Ca2Zn4B4ON [#65] was studied in optB88-vdW, where its density of states N(E) averaged over approximately EF ± 0.4 eV equals 0.234 states/eV per atom.